According to r2SCAN+rVV10, the F interstitial (Fᵢ) in ordered Mg₀.₇₅Cd₀.₂₅Te (#215) (alloy with an ordered atomic arrangement) has a fluorine Bader net charge at a total defect charge of +1 of -0.94 e and a fluorine Bader net charge at a total defect charge of -1 of -0.99 e.